r²SCAN+rVV10 gives a (112̄0)-oriented NiCu₅ surface [P3̄m1] (6.3 Å film) a workfunction of 4.50 eV.